{"compound": "W2SeS3", "space_group": "Pm, #6", "system": "absolute temperature 300 K", "method": "r2SCAN+rVV10", "v_median of heat carriers along the axis of largest κ [km s⁻¹]": 2.6, "median lifetime of the phonons responsible for heat conduction along the easiest heat-flow direction [ps]": 55}
{"compound": "MnIrS3", "space_group": "R-3, #148", "method": "r2SCAN", "vib. free energy (50 K) [meV per atom]": 43, "vib. free energy (100 K) [meV per atom]": 40, "vib. free energy (200 K) [meV per atom]": 27, "vib. free energy (298 K) [meV per atom]": 4, "vib. free energy (600 K) [meV per atom]": -108, "vib. free energy (1000 K) [meV per atom]": -315}